## ordered Mg₀.₅Cd₀.₅ [P4/mmm], in the PdCd lattice
HSE results
remark: doubtful
mean Fermi velocity: 13.39 10⁵ m/s

## Cs₂AgIrCl₆ [P3̄m1]
GGA-PBEsol results
mean electron effective mass: 1.35 m_e